DFT results

transition-state theory with Eckart tunneling on ωB97M-V//ωB97X-D3(BJ) predicts that the gas-phase ligand exchange BCl2CH3 + Al(CH3)3 → BCl(CH3)2 + Al(CH3)2Cl (remark: not checked against measurements; overstated, as the saddle lies below the reactants) has a log10(k_∞/cm³ molecule⁻¹ s⁻¹) at 100 °C of -14.7, a log10(k_∞/cm³ molecule⁻¹ s⁻¹) at 200 °C of -14.7, a log10(k_∞/cm³ molecule⁻¹ s⁻¹) at 300 °C of -14.6 and a log10(k_∞/cm³ molecule⁻¹ s⁻¹) at 400 °C of -14.6.

LAK ΔSCF on r2SCAN geometries predicts that an O atom (neighbours In at 2.14 Å (which has 5 O), In at 2.14 Å (6 O), In at 2.23 Å (6 O), In at 2.30 Å (6 O)) in non-crystalline In-Zn oxide of metal composition In:Zn = 5:1 (quenched, defect-free, sample ID 6) (remark: not checked against measurements; a learned potential made the glass) has a XPS chemical shift ΔE_b of the O 1s level relative to its mean in the defect-free film of -0.09 eV.

LAK on r2SCAN geometries predicts that an O atom (bonded to 2 In and 1 Ga at 1.91 to 2.11 Å) in non-crystalline In-Ga oxide of metal composition In:Ga = 1:1 (quenched, defect-free, sample ID 5) (remark: such values missed their lab check; a learned potential made the glass; the sign means little, as η is near 1) has a ¹⁷O quadrupolar coupling constant C_Q of -3.93 MHz.

r2SCAN+rVV10 predicts that a Cl atom (bonded to P, and to Ru of the surface; one of 2 alike) of intact adsorbed PCl3 on adsorbate-free Ru (0001) facet (surface coverage 0.99 nm⁻²) (remark: at best metastable, as a reacted form is lower) has a bonded Cl–P distance of 2.21 angstrom, an adsorbate–surface Cl–Ru bond length of 2.51 angstrom and a vertical position with respect to the top non-H surface atom prior to adsorption of 2.5 angstrom.

RPBE//rev-vdW-DF2 predicts that CH2CH2I adsorbed on the Ir(111) surface precovered with 2.9 × 10^14 PF3/cm² (slab area 1.03 × 10⁻¹⁴ cm² per cell) (remark: the same calculation in rev-vdW-DF2 missed its lab check on clean surfaces) has a ΔE_form with CH4, HI and H2 gases as the energy reference of 2.28 eV and a change in adsorption energy relative to the clean surface (positive = weaker binding) of 0.49 eV.

rev-vdW-DF2//r2SCAN+rVV10 predicts that the etch step (*N)2(*NH)Si(OCH3) + H2O(g) → (*N)2(*NH)Si(OH) + CH3OH(g) (H2O replacing OCH3) on β-Si3N4(0001) surface with 6.0 NH2 groups and 6.0 NH groups per nm² (simulation box with 1.50 nm² in-plane area) (remark: not checked against measurements) has a ΔE_ads prior to reaction (< 0 when bound) of -0.48 eV, a ΔE_rxn with reactants and products at infinite separation of -0.22 eV, a reaction energy from separated reactants to adsorbed products of -0.79 eV and a desorption energy of the gas-phase product of 0.57 eV.

r2SCAN+rVV10//rev-vdW-DF2 predicts that N2O adsorbed on the Rh(111) surface precovered with 9.9 × 10^14 CO/cm² (slab area 1.01 × 10⁻¹⁴ cm² per cell) (remark: the same calculation in rev-vdW-DF2 missed its lab check on clean surfaces; the slab's lower magnetic state isn't used) has a ΔE_ads (negative for stable adsorption) of -0.75 eV and a change in adsorption energy relative to the clean surface (positive = weaker binding) of 0.04 eV.

HSE06 ΔSCF predicts that an O atom (bonded to 1 Si at 1.61 Å and 1 Hf at 2.02 Å with an angle of 149°; 3.3 Å from the defect's centre; 0.2 Å into the amorphous SiO2 from the interface) at interstitial O (charge 0; 0.3 Å into the amorphous HfO2 from the interface) in a stack of non-crystalline HfO2 layer over a non-crystalline SiO2 underlayer (remark: atoms' shifts narrowly missed their lab check; one small model of the interface; a lower structure may be missing) has an O 1s core-level shift relative to the same atom in the defect-free structure of -0.07 eV.

r2SCAN gives a Sc substitutional on Si next to a vacant C site (ScSi–VC) in 4H-silicon carbide [P6_3mc, #186] (lowest-energy configuration for each charge state) (remark: not checked against measurements) an algebraically smallest eigenvalue of P_ij, the elastic dipole tensor, in the 0 charge state (positive if the crystal expands) of 0.5 eV, a median of the three elastic dipole tensor eigenvalues for the defect with charge 0 (positive when the crystal tends to expand) of 7.9 eV and a largest eigenvalue of the defect force-dipole tensor at charge 0 (positive when the defect expands the lattice) of 12.7 eV.

r2SCAN+rVV10 predicts that a single Ni adatom at a close-packed step of V(110) (remark: this method missed its lab check on metal adatoms; the adatom is metastable, as it's lower once it enters or rearranges the surface) has an atomic adsorption energy at the ascending step edge, relative to the free atom (negative if bound) of -5.063 eV.

PBEsol gives antisite disorder in Ru2Al3 [I4/mmm] (long-range order parameter 0.90, where 1 is ordered and 0 random, begun with parallel moments) (remark: relaxed without spin) a mean absolute local magnetic moment of 0.01 μB and a highest absolute value of the atom-resolved magnetic moments m_i of 1.15 μB.

HISS + transition-state theory with a kT/h prefactor gives a threefold-coordinated C atom with one dangling bond and three Si neighbours, near the interface between SiO2 and the polar (0001) and (000-1) faces of 4H-SiC (model no. 2) (0.8 Å into the 4H-SiC from interface 2, the C face, (000-1), of 4H-SiC against SiO2, total charge 0, reaction: C• + H2 → C-H + H) (remark: one path at one site in one model; the same calculation in HSE06 missed its lab check) a log10(k_rev/s⁻¹) with zero-point energy correction at 125 °C of 9.7 and a log10(k_rev/s⁻¹) with zero-point energy correction at 400 °C of 11.2.

rev-vdW-DF2 gives a lone Sb ad-atom directly on InP(110), with no layer in between (remark: not checked against measurements) an adsorption energy relative to the free atom (negative = bound) of -2.181 eV.

HSE06 on r2SCAN geometries gives an O atom (bonded to 2 Ga and 1 Zn; to 2 Ga without the defect; 3.55 Å from the defect) at an O vacancy holding one H (charge +1; as H on metal; the missing O was bonded to 2 Ga and 1 Zn; nearest metals Ga at 1.7 Å, Zn at 3.0 Å, Ga at 3.0 Å, Ga at 3.2 Å and Ga at 3.5 Å) in amorphous Ga-Zn oxide (Ga:Zn = 2:1) (remark: such values missed their lab check; a learned potential made the glass; includes a lasting rearrangement of the glass) a ¹⁷O quadrupolar coupling constant C_Q of 6.16 MHz.

HSE06 predicts that a S substitutional on O next to a Ti substitutional on Hf (SO–TiHf) in monoclinic hafnia (charge -1, spin 1/2, on the O site with 3 Hf at a mean 2.08 Å, about C1 symmetry, nucleus: Ti with 5 O at 1.91 to 2.20 Å and 1 S at 2.31 Å, part of the defect and with the most spin) has an atomic spin population (Voronoi partitioning) of 0.891 electrons, a site-projected net spin of s character (PAW sphere) of 0.007 electrons, a site-projected net spin of p character (PAW sphere) of 0.007 electrons and an atomic d spin population ρ_d (PAW sphere) of 0.849 electrons.

RPBE//r2SCAN+rVV10 gives the reaction CH3* + H* → CH4(g) (recombinative desorption) at the two atoms of the upper terrace's last dimer (Si-CH3 and Si-H) on otherwise H-covered Si(001)-2×1 with rebonded SB steps (4.73 nm² cell) (remark: not checked against measurements; a bare dimer is flat rather than buckled in some state) a reaction energy to the separated products of 1.43 eV, an energy of reaction to the adsorbed products (desorption not included) of 1.52 eV and a product desorption energy of -0.09 eV.